First-principles data

compound, symmetry, case, theory, calculated VBM–CBM gap [eV]
Cs2PdTe2(0 1 0) surface, Immm, slab thickness = 8.2 Å, DFT-r2SCAN, 1.2
SrIrIn4, Pmma, -, DFT-PBEsol, 0.0
GaAl2N2P, P3m1, -, r²SCAN+D3(BJ), 0.0
Zr2Co2Sn(1 0 0) surface, P4/mbm, slab thickness = 14.2 Å, HSEsol, 0.0
Cu2Ni3Ge2(0001) surface, R-3m, slab thickness = 12.3 Å, HSE12s, 0.0
CaNiAl, -, "(010)-oriented slab, ≈8-Å-thick layer with the outermost Ni substituted by Co, indices in the ordered crystal's lattice basis", HSEsol, 0.0
Sc3TeSe(0 1 0) surface, P2_1/m, slab thickness = 5.8 Å, DFT (LDA), 0.0
LaBiO2Se(0 1 0) surface, P2_1/m, slab thickness = 4.1 Å, mTASK, 3.7
ScO2(0 1 0) surface, C2/m, slab thickness = 10.1 Å, DFT-HSE06, 4.3
TiZnGa(11-20) surface, P-6m2, slab thickness = 16.7 Å, HSEsol, 0.0
Au8Al(1 0 1) surface, I4/mmm, slab thickness = 14.4 Å, HSEsol, 0.0
Ti4Mo3, C2/m, "(100) surface, 9.5 Å film", DFT-HSE06, 0.0
In2GaAs2Sb(1 0 0) surface, I-4m2, slab thickness = 6.4 Å, GW (G0W0@r²SCAN), 0.9
Zr2N2O(1 0 1) surface, I4/mmm, slab thickness = 7.5 Å, DFT (LDA), 2.1
InTaO3, C2/m, "(010) surface, 8.3 Å film", DFT-PBEsol, 1.6
MgAlGaSe2Te2, C2, -, DFT-HSE06, 2.7